DFT results

Zr3Zn4Se (zirconium zinc selenide) (I4/mcm) by r2SCAN → plasma frequency 3.19 eV, rms Fermi velocity 3.23 ×10⁵ m/s, resistivity times mean free path 17.6 ×10⁻¹⁶ Ω m², lowest plasma frequency 2.88 eV, highest plasma frequency 3.73 eV, resistivity times mean free path along best axis 13.3 ×10⁻¹⁶ Ω m²
NaSrAs (sodium strontium arsenide) (P-62m) by r2SCAN+rVV10 → electrons per atom (filled shells, As 4s) 1.8, band centre from the valence band top (filled shells, As 4s) -9.20 eV, electrons per atom (filled shells, As 4p) 4.9, band centre from the valence band top (filled shells, As 4p) -1.11 eV